DFT results

Within RPBE, Pt diffusion in bulk fcc Cu (remark: the same calculation in r2SCAN missed its lab check) is found to have a vacancy-mediated migration barrier of substitutional Pt on Cu sites, as an Pt–vacancy pair of 1.09 eV.